Simulation summary

Formula, Space group, System, Method, Remark, Formation energy [eV per atom]
trigonal SnGeAsP, "P3m1, no. 156", -, r2SCAN+rVV10, -, 0.04
YAM (Y4Al2O9), -, -, r²SCAN, -, -3.69
trigonal NiIr2F9, "P321, no. 150", -, r²SCAN, -, -1.72
Cu0.75Ag0.25GaTe2, "I-42d, no. 122", disordered solid solution, r2SCAN+rVV10, -, -0.31
Hf2.5Ti2.5Si4, "P41212, no. 92", disordered solid solution, r²SCAN, -, -0.81
monoclinic BaPtCl5, "C2/c, no. 15", -, r2SCAN+rVV10, -, -1.66
TlAgICl, P3m1, -, r2SCAN+rVV10, -, -0.68
triclinic Zr7O8N4, "P-1, no. 2", -, r²SCAN, -, -3.02
hexagonal Ca2CuZn2P3, "P63/mmc, no. 194", -, r²SCAN, -, -0.91
orthorhombic Y6PdTe2, "Pnma, no. 62", -, r2SCAN+rVV10, -, -0.93
Ni0.25Ca0.75Nb2O6, "Pbcn, no. 60", disordered solid solution, r2SCAN+U, -, -3.07
double perovskite Sr2NiReO6, -, -, r²SCAN, -, -2.33
W3O7(PO4), P212121, -, r²SCAN, -, -2.34
orthorhombic GaAlSe3, "Cmc21, no. 36", -, r2SCAN+rVV10, -, -0.83
Ca3Ni2O7, Cmc21, -, r²SCAN, -, -2.08
monoclinic CoNiAs6, "C2/m, no. 12", -, r²SCAN, -, -0.23
Cd0.5Mn0.5Se, "P63mc, no. 186", disordered solid solution, r2SCAN+rVV10, -, -0.81
Al0.75Sc0.25F3, R-3c, random alloy, r²SCAN, -, -3.95
orthorhombic Sr2CaRh, "Cmcm, no. 63", -, r2SCAN+rVV10, -, -0.18
Al0.969B0.031P, F-43m, random alloy, r²SCAN, -, -0.72
alpha-CaAlF5, "C2/c, no. 15", -, r²SCAN, -, -4.03
Zr0.75La0.25Ge, "Pnma, no. 62", disordered solid solution, r²SCAN, -, -0.78
orthorhombic MgV2O5, "Cmcm, no. 63", -, r2SCAN+U, -, -2.63
Ni1.5Nb1.5P, "I-4, no. 82", disordered solid solution, r²SCAN, "The cell didn't keep the structure that is given, since its atoms moved up to 1.6 Å from their sites, so its values are those of a distorted form", -0.51